First-principles data

With HSE, we obtain for A15 V3Ge (space group Pm-3n) (+3.38% shear strain between [001] and [110]) a near-Fermi-level density of states (DOS, window half-width ≈ 0.2 eV) of 0.895 states/eV per atom, a total energy per atom referenced to zero strain of 0.903 meV/atom and a σ$_{shear}$ of 1.581 GPa. Calculations on SrAu3Sn (space group P4/nmm) with r2SCAN+rVV10+SOC (remark: doubtful: it includes the strain energy of another functional's geometry) yield a ΔH$_f$ of -0.50 eV per atom.